According to HSE06, the (100) surface of ScSeS (P21) (3.7 Å film) (remark: doubtful: it includes the strain energy of another functional's geometry) has a surface energy γ of 0.48 J/m².

According to HSE06, the (100) face of Pt3Pd7 (C2/m, no. 12) (20.6 Å thick) has a work function Φ of 5.06 eV.

At the PBEsol+DMFT level, the (11-20) face of YNi2Ga (R-3m, no. 166) (12.3 Å thick) shows a largest long-lived d-shell local moment in the paramagnetic state of 0.073 μ_B, a max. instantaneous d moment of 0.985 μ_B and a quasiparticle mass enhancement of 1.186.

According to PBEsol, the (001) face of Ta2WMo8 (C2/m, no. 12) (13.6 Å thick) has a work function Φ of 3.87 eV.

At the HSE06 level, Te_Bi (site 2 of 2) in SrBiO3 (C2/c, no. 15) (site fraction 1/8) (remark: doubtful: it includes the strain energy of another functional's geometry) shows an energy of substitution of -1.01 eV.

At the r2SCAN level, the (0001) surface of Ca3WN3 (P63/m) (10.0 Å film) (remark: doubtful) shows a work function Φ of 2.92 eV.

At the HSE06 level, BeZnSe2 (Pmc21, no. 26) shows a theoretical energy gap of 3.57 eV.

According to PET-OMAD-S (machine-learned potential), a neutral Te interstitial in Cd4ZnSe4Te (Cm) (30-atom cell, from the pure elements) has a ΔE_f of 1.83 eV.

At the HSE06 level, the (110) face of Rb2PdF3Cl (Amm2, no. 38) (8.9 Å thick) shows an ionization energy of 5.98 eV.

At the r2SCAN level, Rh3Pt5 (I4/mmm, no. 139) shows a unit-cell parameter a of 5.505 Å and a c lattice constant of 7.762 Å.

According to r2SCAN, In2Al2N3P (P3m1, no. 156) has a density of states within about 0.4 eV of the Fermi energy of 0.129 states/eV per atom.

At the HISS level, the (10-10) surface of Cr2Al (P-3m1) (7.0 Å film) shows a theoretical energy gap of 0.00 eV.